DFT results

[r²SCAN+rVV10] clean InAs(110) surface, reaction Be (adatom) + In (top layer) → Be (top layer) + In (adatom) (an adatom's exchange into the top layer), surface supercell of 1.57 nm²: Bader charge of the reacting Be atom at the transition state = 1.41 e, Bader charge of the reacting In atom at the transition state = 0.01 e